crystal & space group & case & functional & remark & defect formation enthalpy ΔH_f [eV] \\
\hline
rock-salt lanthanum antimonide & - & neutral antimony vacancy (V_Sb), 32-atom cell, Sb-rich & LDA & doubtful: it includes the strain energy of another functional's geometry & 3.24 \\
SnGeSe4 & P2/m & neutral Ge-on-Sn antisite, under +1.5% of biaxial strain in the (100) plane ({0001} on the underlying hexagonal axes), 24-atom cell, from the pure elements & PET-OMat-S (machine-learned potential) & doubtful: it includes the strain energy of another functional's geometry & 0.54 \\
C2 Nb1 V1 & R-3m & neutral niobium vacancy (Vac_Nb), 28-atom cell, from the pure elements & PET-MAD-S 1.6 (machine-learned potential) & - & 4.61 \\
FeB-type hafnium monosilicide & - & neutral hafnium vacancy (V_Hf), 32-atom cell, Hf-rich & PBE & - & 3.45 \\
SnC (tin carbide) & P63mc & neutral carbon vacancy (V_C) (site 2 of 2), under +0.8% of biaxial strain in the (0001) plane, 32-atom cell, C-rich & PET-OMat-S (machine-learned potential) & - & 0.19 \\
Cd1 Hg1 Te6 Zn4 & P3m1 & neutral zinc antisite on the tellurium site (Zn_Te) (site 5 of 6), 36-atom cell, from the pure elements & PBE & doubtful & 2.14 \\
Ge5 Si3 Sn2 & Cm & neutral silicon vacancy (V_Si) (site 1 of 2), 30-atom cell, from the pure elements & PBEsol & doubtful & 1.86 \\
Sc7Cl10 (heptascandium decachloride) & C2/m & neutral hydrogen interstitial defect (H_i), 51-atom cell, Cl-rich & PBEsol & - & -1.21 \\
Ge5SiN8 & R-3m & neutral N vacancy (next to 3 Ge and 1 Si), 28-atom cell, from the pure elements & PBEsol & - & 2.66 \\
Ge1 Ni1 Pd1 & P4/nmm & neutral palladium vacancy (V_Pd), 24-atom cell, from the pure elements & LDA & doubtful: it includes the strain energy of another functional's geometry & 1.72 \\
LiH & R-3m & neutral H vacancy, under -2.4% of biaxial strain in the (111) plane, 54-atom cell, H-rich & MACE-MPA-0+D3(BJ) (machine-learned potential) & - & 1.49 \\
Ge1 Si7 & Pm & neutral silicon vacancy (V_Si) (site 4 of 7), 32-atom cell, Ge-rich & AM05 & doubtful: it includes the strain energy of another functional's geometry & 3.62 \\
Hf3 O8 Zr1 & I-42m & neutral oxygen vacancy (V_O) (next to 2 Hf), 24-atom cell, from the pure elements & MACE-MPA-0 (machine-learned potential) & - & 5.80 \\
In2 Se1 Te1 & P1 & neutral tellurium antisite on the selenium site (Te_Se) (site 4 of 4), 32-atom cell, from the pure elements & LDA & doubtful: it includes the strain energy of another functional's geometry & 0.28 \\
HfZr2Nb3N6 & Pm & neutral H interstitial, 24-atom cell, from the pure elements & PBEsol & - & 0.49 \\
low cristobalite (silica) & - & neutral silicon vacancy (V_Si), 24-atom cell, O-rich & PBEsol & - & 7.38 \\